DFT results

- bare, unpassivated (1̄11) surface of the monoclinic polymorph of ZrO₂, O atom (bonded to C, and to Zr of the surface; O-C 1.16 Å, O-surface Zr 2.49 Å; one of 2 alike) of intact adsorbed dicobalt hexacarbonyl tert-butylacetylene, θ = 0.75 nm⁻²: HSE06 ΔSCF on r2SCAN+rVV10 geometries (remark: its lab check passed, but had no case like this; at best metastable, as a reacted form is lower; less sure, as electrons probably drifted into a level that the hole pulls down) E_B(O 1s) (adsorbate-free surface E_vac = 0, calibrated to one experimental line) 538.21 eV, binding energy offset of the oxygen 1s photoemission peak from the substrate's own peak 3.03 eV
- monoclinic HfO₂(001) after amination, with bridge-bonded NH₂ at 3.8 nm⁻² and bridge-bonded OH at 3.8 nm⁻², surface O atom (bonded to 2 Hf, and to Hf of the adsorbate; accepting an H bond from O; 0.3 Å below the adsorbate-free surface's top heavy atom) beside intact adsorbed Hf(NMe2)4, θ = 0.95 nm⁻²: HSE06 ΔSCF on r2SCAN+rVV10 geometries (remark: its lab check passed, but had no case like this; the surface is metastable, as it has a lower form; at best metastable, as a reacted form is lower) E_B(O 1s) (adsorbate-free surface E_vac = 0, calibrated to one experimental line) 534.78 eV, binding energy offset of the oxygen 1s photoemission peak from the substrate's own peak 0.08 eV
- hydroxylated wurtzite ZnO(0001), with 5.6 bridging OH per nm², O atom (in C3H10NOSn; bonded to H and Sn, and to Zn of the surface) of the adsorbed product of the step O-SnMe(NMe2)2* + H2O → O-SnMe(NMe2)(OH)* + HNMe2 (earlier: SnMe(NMe2)3 binds at O-H and loses NMe2 as HNMe2), coverage 0.92 per nm²: r2SCAN ΔSCF on r2SCAN+rVV10 geometries (remark: its lab check passed, but had no case like this; the slab has an unscreened polarization field; the slab's own field lowers the top's lines by roughly 0.2 eV against the substrate's; the product may have lower forms) E_B(O 1s) (adsorbate-free surface E_vac = 0, calibrated to one experimental line) 534.66 eV, binding energy offset of the oxygen 1s photoemission peak from the substrate's own peak 1.38 eV, O 1s CLS in the initial-state approximation, relative to the substrate peak 0.45 eV
- clean β-Ga₂O₃(010) slab, surface O atom (bonded to 2 Ga, and to Si of the adsorbate; 0.2 Å below the adsorbate-free surface's top heavy atom; one of 2 alike) beside reacted SiH3(NiPr2) (split into C6H16NSi (on Ga and O) and H (on Ga)), θ = 0.73 nm⁻²: PBEsol ΔSCF on r2SCAN+rVV10 geometries (remark: its lab check passed, but had no case like this; the surface is metastable, as it has a lower form; other products may be lower) E_B(O 1s) (adsorbate-free surface E_vac = 0, calibrated to one experimental line) 537.50 eV, binding energy offset of the oxygen 1s photoemission peak from the substrate's own peak 1.08 eV
- OH-terminated α-cristobalite SiO₂(101) bearing 4.9 single Si–OH groups per square nanometer, surface O atom (bonded to Si, and to Ti of the adsorbate; 0.3 Å below the adsorbate-free surface's top heavy atom) beside the adsorbed product of the step O-Ti(C5H5)(NMe2)2* + O3 → O-Ti(NMe2)2(C5H5O3)* (earlier: TiCp(NMe2)3 binds at O-H and loses NMe2 as HNMe2), θ = 0.61 nm⁻²: r2SCAN ΔSCF on r2SCAN+rVV10 geometries (remark: its lab check passed, but had no case like this; the product may have lower forms) E_B(O 1s) (adsorbate-free surface E_vac = 0, calibrated to one experimental line) 536.74 eV, binding energy offset of the oxygen 1s photoemission peak from the substrate's own peak -1.23 eV, O 1s CLS in the initial-state approximation, relative to the substrate peak -0.31 eV, relaxation contribution to the O 1s chemical shift with respect to the substrate peak -0.92 eV
- bare a-Al₂O₃ surface, O atom (bonded to H and C; donating an H bond to O) of intact adsorbed acetic acid, θ = 0.90 nm⁻²: r2SCAN ΔSCF on r2SCAN+rVV10 geometries (remark: one small patch, and a learned potential made the glass; at best metastable, as a reacted form is lower) E_B(O 1s) (adsorbate-free surface E_vac = 0, calibrated to one experimental line) 540.01 eV, binding energy offset of the oxygen 1s photoemission peak from the substrate's own peak 3.14 eV, O 1s CLS in the initial-state approximation, relative to the substrate peak 2.55 eV, relaxation contribution to the O 1s chemical shift with respect to the substrate peak 0.59 eV
- OH-terminated anatase TiO₂(001) (4.7 terminal OH nm⁻²), surface O atom (bonded to Ti, and to Ti of the adsorbate; 0.1 Å below the adsorbate-free surface's top heavy atom; one of 2 alike) beside the adsorbed product of the step (O)2Ti(OiPr)2* + H2O → (O)2Ti(OH)(OiPr)* + iPrOH (earlier: Ti(OiPr)4 binds at O-H and loses OiPr as iPrOH, then the grafted group loses OiPr as iPrOH to another O-H), θ = 0.78 nm⁻²: PBEsol ΔSCF on r2SCAN+rVV10 geometries (remark: its lab check passed, but had no case like this; the real surface's full reconstruction is left out; the product may have lower forms) E_B(O 1s) (adsorbate-free surface E_vac = 0, calibrated to one experimental line) 535.87 eV, binding energy offset of the oxygen 1s photoemission peak from the substrate's own peak 0.19 eV
- W(110)/a-Al₂O₃/W(110) MIM structure with 6.2 added oxygen atoms per nm², O atom (bonded to 1 Al at 1.84 Å and 3 W at 2.10 to 2.21 Å; 3.3 Å from the defect's centre; 1.3 Å outside the electrode's outer plane) at an O vacancy (1.4 Å outside the electrode's outer plane) in a stack: LAK ΔSCF on r2SCAN geometries (remark: atoms' shifts narrowly missed their lab check; one small model of the interface; the stack has a lower, rebuilt form; the oxide's binding energies are probably too high) O 1s core-electron binding energy (CEBE) from the Fermi level, with one-line calibration to experiment 531.37 eV
- (0001)-oriented hexagonal La₂O₃ with a hydroxylated surface carrying 10.0 OH sites per nm², surface O atom (bonded to H and 2 La, and to Al of the adsorbate; donating an H bond to O; 0.1 Å above the adsorbate-free surface's top heavy atom) beside the adsorbed product of the step O-AlMe2* + H2O → O-AlMe(OH)* + CH4 (earlier: AlMe3 monomer binds at O-H and loses Me as CH4), θ = 0.83 nm⁻²: HSE06 ΔSCF on r2SCAN+rVV10 geometries (remark: its lab check passed, but had no case like this; one of several forms of this termination; the surface is metastable, as it has a lower form; the product may have lower forms; a little less sure, as it converged slowly) E_B(O 1s) (adsorbate-free surface E_vac = 0, calibrated to one experimental line) 535.23 eV
- W(110), with half a layer of O in threefold hollows (2×1), surface O atom (bonded to 3 W, and to Mo of the adsorbate; 0.1 Å above the adsorbate-free surface's top heavy atom) beside the adsorbed product of the step MoO2Cl2 → MoO2Cl* + Cl*, coverage 0.88 per nm²: PBEsol ΔSCF on r2SCAN+rVV10 geometries (remark: its lab check passed, but had no case like this; the product may have lower forms) O 1s core-level binding energy (CLBE, Fermi-level reference, aligned to one measured peak) 531.27 eV
- (111) surface of iridium with 25% of its fcc hollows occupied by oxygen in a 2×2 superstructure, O atom (in C3CoNO4; bonded to C and Co) of reacted Co(CO)3(NO) (split into C2CoNO3 (on Ir) and CO (on Ir and O)), θ = 0.98 nm⁻²: r2SCAN ΔSCF on r2SCAN+rVV10 geometries (remark: its lab check passed, but had no case like this; other products may be lower) O 1s core-level binding energy (CLBE, Fermi-level reference, aligned to one measured peak) 530.74 eV
- OH/H-terminated Si(100)-(2×1) (one of each per dimer, all OH on the same side of the dimer row), surface O atom (bonded to H, and to Si of the adsorbate; donating an H bond to O; 0.6 Å above the adsorbate-free surface's top heavy atom) beside reacted SiCl2 (turned into Cl2HOSi (with OH from the slab, on Si)), θ = 0.85 nm⁻²: PBEsol ΔSCF on r2SCAN+rVV10 geometries (remark: its lab check passed, but had no case like this; the surface is metastable, as it has a lower form; other products may be lower) E_B(O 1s) (adsorbate-free surface E_vac = 0, calibrated to one experimental line) 536.46 eV
- amorphous InGaZnO4 with 6.9 OH per nm², surface O atom (bonded to Ga and In, and to Ga of the adsorbate; 0.4 Å below the adsorbate-free surface's top heavy atom; one of 2 alike) beside the adsorbed product of the step O-H* + O-GaMe2* → (O)2GaMe* + CH4 (earlier: GaMe3 binds at O-H and loses Me as CH4), coverage 0.86 per nm²: HSE06 ΔSCF on r2SCAN+rVV10 geometries (remark: its lab check passed, but had no case like this; one small patch, and a learned potential made the glass; the surface is metastable, as it has a lower form; the product may have lower forms) E_B(O 1s) (adsorbate-free surface E_vac = 0, calibrated to one experimental line) 535.29 eV, binding energy offset of the oxygen 1s photoemission peak from the substrate's own peak 0.75 eV
- adsorbate-free Ru(0001), O atom (bonded to C) of intact adsorbed Co(CO)3(NO), θ = 0.99 nm⁻²: r2SCAN ΔSCF on r2SCAN+rVV10 geometries (remark: its lab check passed, but had no case like this; partly dissociated, with a bond stretched by over 18%; a charge-transfer final state, so the main line may lie higher) O 1s core-level binding energy (CLBE, Fermi-level reference, aligned to one measured peak) 532.43 eV
- bare β-Si3N4(10-10), O atom (bonded to C, and to Si of the surface) of intact adsorbed acetic acid, coverage 0.76 per nm²: HSE06 ΔSCF on r2SCAN+rVV10 geometries (remark: its lab check passed, but had no case like this; at best metastable, as a reacted form is lower; a bond of the surface opens) E_B(O 1s) (adsorbate-free surface E_vac = 0, calibrated to one experimental line) 536.90 eV
- bare (111) face of Cu₂O, surface O atom (bonded to 2 Cu, and to Si of the adsorbate; level with the adsorbate-free surface's top heavy atom) beside reacted SiH2(NEt2)2 (split into C8H21N2Si (on Cu and O) and H (on Cu)), θ = 0.81 nm⁻²: r2SCAN ΔSCF on r2SCAN+rVV10 geometries (remark: its lab check passed, but had no case like this; another termination may be more stable; the surface is metastable, as it has a lower form; includes a rearrangement of the slab; other products may be lower) E_B(O 1s) (adsorbate-free surface E_vac = 0, calibrated to one experimental line) 536.32 eV, binding energy offset of the oxygen 1s photoemission peak from the substrate's own peak 0.59 eV, O 1s CLS in the initial-state approximation, relative to the substrate peak -0.28 eV, relaxation contribution to the O 1s chemical shift with respect to the substrate peak 0.87 eV